formula & system & functional & remark & binding energy (positive if bound) relative to 2 separate atoms of interstitial H 6.9 Å into the amorphous HfO2 (Fermi level at the VBM of Si) [eV] & binding energy (positive if bound) relative to 2 separate atoms of interstitial H 6.9 Å into the amorphous HfO2 (Fermi level at mid-gap of Si) [eV] \\
\hline
(V_O + 2H) defect near the interface of HfO₂ with the Si(001) substrate & 6.5 Å into the amorphous HfO2 from interface 1, the upper (001) face of Si against HfO2 & r2SCAN & one site in one model; a lower structure may be missing; not checked against measurements & 0.05 & 0.81 \\